Crystal	Case	Functional	Remark	Binding energy (positive if bound) relative to interstitial H 4.3 Å into the β-Ga2O3 (Fermi level at the VBM of β-Ga2O3) [eV]	Binding energy (positive if bound) relative to interstitial H 4.3 Å into the β-Ga2O3 (Fermi level at mid-gap of β-Ga2O3) [eV]	Binding energy (positive if bound) relative to interstitial H 4.3 Å into the β-Ga2O3 (Fermi level at the CBM of β-Ga2O3) [eV]
Sn on Ga's site with added H near the interface of amorphous Al2O3 on β-Ga2O3(-201)	7.0 Å into the β-Ga2O3 from interface 1	DFT (r2SCAN)	one site in one model; its depth differs with its charge; not checked against measurements	-0.46	-0.46	-0.46